At the HSE06+D3 level, a V(S)× center in Bi₃InS₆ (No. 11) (μ_S at the S-rich limit) shows an E_form of 1.69 eV.
According to DFT-r2SCAN, a V(N)× center in MgZrN₂ (No. 141) (μ_N at the N-rich limit) has an E_form of 3.27 eV.
According to DFT-r2SCAN, a V(Li)× center in LiIrIn₂ (No. 225) (μ_Li at the Li-rich limit) has an E_form of 0.52 eV.
According to DFT-r2SCAN, a V(Zn)× center in Zn₃Te₂Se (No. 9) (μ_Zn at the Zn-rich limit) has an E_form of 2.79 eV.
According to DFT-r2SCAN, a V(O)× center in Ba₂Ti₁₁O₂₄ (No. 1) (μ_O at the O-rich limit) has an E_form of 4.74 eV.
At the r²SCAN+U level, a V(Mn)× center in ZnMnSi₂O₆ (No. 14) (μ_Mn at the Mn-rich limit) shows an E_form of 4.81 eV.
At the r²SCAN+rVV10 level, a V(Se)× center in Cu₂SiSe₃ (No. 9) (μ_Se at the Se-rich limit) shows an E_form of 2.07 eV.
At the DFT-r2SCAN level, a V(Cd)× center in defect chalcopyrite cadmium thiogallate (μ_Cd at the Cd-rich limit) shows an E_form of 4.11 eV.
At the r²SCAN+rVV10 level, a Vac(O)× center in maricite-type AgMnVO₄ (μ_O at the O-rich limit) shows an E_form of 4.23 eV.
At the r²SCAN+D4 level, a V(Te)× center in Ge₂Te₃ (No. 162) (μ_Te at the Te-rich limit) shows an E_form of 0.86 eV.
At the DFT-r2SCAN level, a neutral O vacancy in bixbyite In2O3 (Ia-3) (O-rich) shows an E_form of 4.04 eV.
At the DFT-r2SCAN level, a V(Cd)× center in ordered Mg₀.₄Cd₀.₂Zn₀.₄S (No. 36) (μ_Cd at the Cd-rich limit) shows an E_form of 4.58 eV.
At the r²SCAN+rVV10 level, a V(Ag)× center in AgGa₂AsSe₂ (No. 119) (μ_Ag at the Ag-rich limit) shows an E_form of 0.27 eV.
At the DFT-r2SCAN level, a V(Te)× center in MgCd₂Te₃ (No. 9) (μ_Te at the Te-rich limit) shows an E_form of 3.04 eV.
At the DFT-r2SCAN level, a V(O)× center in CuIrO₄ (No. 65) (μ_O at the O-rich limit) shows an E_form of 1.72 eV.
At the DFT-r2SCAN level, a V(N)× center in Al₂Hf₅N₃ (No. 166) (μ_N at the N-rich limit) shows an E_form of 4.04 eV.
At the r²SCAN+rVV10 level, a V(Se)× center in ordered Mg₀.₇₅Cd₀.₂₅Se (No. 215) (μ_Se at the Se-rich limit) shows an E_form of 3.85 eV.
According to DFT-r2SCAN, a neutral O vacancy in InV2O5 (Cmcm) (O-rich) has an E_form of 3.83 eV.
At the DFT-r2SCAN level, a V(O)× center in TlTcO₃ (No. 221) (μ_O at the O-rich limit) shows an E_form of 3.27 eV.
At the r²SCAN+rVV10 level, a V(In)× center in InSbSe (No. 55) (μ_In at the In-rich limit) shows an E_form of 2.11 eV.
At the r²SCAN+rVV10 level, a neutral Sb vacancy in α-AgSbS2 (C2/c) (Sb-rich) shows an E_form of 2.33 eV.
According to DFT-r2SCAN, a V(Zn)× center in Sr₂Pt₇ZnP₃ (No. 119) (μ_Zn at the Zn-rich limit) has an E_form of 2.14 eV.
At the r²SCAN+rVV10 level, a V(Te)× center in Ga₂GeTe (No. 122) (μ_Te at the Te-rich limit) shows an E_form of 3.33 eV.
According to DFT-r2SCAN, a neutral N vacancy in SrHf3N4 (R-3m) (N-rich) has an E_form of 3.69 eV.
According to DFT-r2SCAN, a V(Al)× center in GaAl₂Te₃ (No. 12) (μ_Al at the Al-rich limit) has an E_form of 2.10 eV.
According to r²SCAN+U, a Vac(V)× center in V₃MoO₆ (No. 146) (μ_V at the V-rich limit) has an E_form of 3.76 eV.
At the DFT-r2SCAN level, a neutral Cu vacancy in BaCu2SnSe4 (Ama2) (Cu-rich) shows an E_form of 0.32 eV.
According to DFT-r2SCAN, a neutral Sr vacancy in Sr14Sn3As12 (R3) (Sr-rich) has an E_form of 3.00 eV.
According to DFT-r2SCAN, a V(O)× center in Ba₃AlO₅ (No. 140) (μ_O at the O-rich limit) has an E_form of -0.21 eV.
According to DFT-r2SCAN, a V(Ni)× center in Co₂Ni₁₃ (No. 2) (μ_Ni at the Ni-rich limit) has an E_form of 1.52 eV.
According to DFT-r2SCAN, a V(N)× center in Li₂ThN₂ (No. 164) (μ_N at the N-rich limit) has an E_form of 4.41 eV.
According to DFT-r2SCAN, a V(S)× center in InSiS₃ (No. 162) (μ_S at the S-rich limit) has an E_form of 2.74 eV.